Simulation summary

| Compound | Space group | System | experiment | Theory | Result |
|---|---|---|---|---|---|
| TaNbWC3 | Imm2 | - | - | MACE-MPA-0 (machine-learned potential) | volume 11 Å³ per atom |
| rhombohedral Zn3InAlO6 | R3m | - | - | LDA | formation energy -2.3 eV per atom |
| monoclinic Hf2Ti5N7 | C2/m | C2/m configuration, 48% heteroatomic pairs | - | r²SCAN | formation energy -2.0 eV per atom |
| Zr2TiPdSi4 | Pm | +4.5% uniaxial strain along [001] | - | PBEsol | volume 16 Å³ per atom |
| trigonal In6PAs5 | P3m1 | ε_biax = -2.4% in the (0001) plane | - | PET-OMAD-S (machine-learned potential) | volume 27 Å³ per atom |
| tetragonal TaRu2Al | P4/mmm | - | - | PBE | formation energy -0.7 eV per atom |
| hexagonal Nb4P2O | P-6m2 | - | - | MACE-MPA-0 (machine-learned potential) | volume 15 Å³ per atom |
| orthorhombic Pb3HfZr2O9 | Cmmm | - | - | PBEsol | formation energy -2.6 eV per atom |
| tetragonal Ga5PSb4 | P4/mmm | at 3 GPa | - | r²SCAN | lattice constant a 3.546 Å; density 6.974 g/cm³; mean distance to the nearest neighbour 2.920 Å; shortest distance from Sb to its first shell of neighbours 3.021 Å; longest distance from Sb to its first shell of neighbours 3.546 Å; change in volume -4.979 % |
| AlNbAs2I2 | P2/m | - | - | LDA | density of states within about 0.2 eV of the Fermi level 0.631 states/eV per atom |
| tetragonal Ba2ZrTiO6 | P4mm | - | - | SevenNet-0 (machine-learned potential) | volume 14 Å³ per atom |
| monoclinic HfTaNb2N4 | P2/m | at 7.5 GPa | - | PET-OMAD-S (machine-learned potential) | volume 10 Å³ per atom |
| monoclinic Sn11Si | Cm | - | - | GFN1-xTB (tight binding) | shear modulus (Hill average) 18.37 GPa; Young's modulus (Hill average) 49.69 GPa |
| rhombohedral MgZnGe2O6 | R3 | -1.2% strain applied along the [11-20] axis | - | mBJ | electron effective mass 0.38 electron masses |
| low quartz (SiO2) | - | - | band gap = 8.9 eV (α-quartz) | HSE06@PBE | computed band gap 7.8 eV |
| cubic MoCo2Al | Fm-3m | - | - | LDA | formation energy -0.2 eV per atom |